Calculations on a N-on-O substitution in a sheet of SnO (N doping level: 25%) with LDA yield a workfunction of 5.10 eV.
Calculations on the RbCrSe2(11-20) surface (R3m, #160) (3.8 Å thick layer) with HSE06 yield a theoretical energy band gap of 0.00 eV.